First-principles data

1. wurtzite GaN (P63mc, hexagonal), chlorine interstitial defect (Cl_{i}): DD-RSH-CAM shortest Cl–N bond length, q = +1 1.67 angstrom, shortest Cl–Ga bond length, q = -1 2.11 angstrom
2. wurtzite InN (P63mc, hexagonal), chlorine interstitial defect (Cl_{i}): DFT-HSE06 shortest Cl–N bond length, q = +1 1.74 angstrom